Computed values

β-Si3N4(0001) with 6.0 OH and 6.0 NH per nm², after adsorbing 5.3 HF per nm², 1.50 nm² slab cell | r²SCAN+rVV10 (remark: a rebuilt layer, which a real surface needn't reach; from a provisional projection; the starting surface has a lower form) | mean F-Si ICOHP (added F bonded to 1 Si) -8.69 eV | mean F-Si bond order ICOBI (added F bonded to 1 Si) 0.64